r2SCAN+rVV10 predicts that C13H12HgN8 [#2] has a calculated least direct gap with spin-orbit coupling of 2.00 eV.
r2SCAN gives BiCdVO5 [#33] a calculated least direct gap with spin-orbit coupling of 2.87 eV.
r2SCAN predicts that RbAcPdO3 [#12] has a calculated least direct gap with spin-orbit coupling of 1.08 eV.
r2SCAN+rVV10 predicts that CdIn2I2Cl2 [C2/m] has a calculated least direct gap with spin-orbit coupling of 2.35 eV.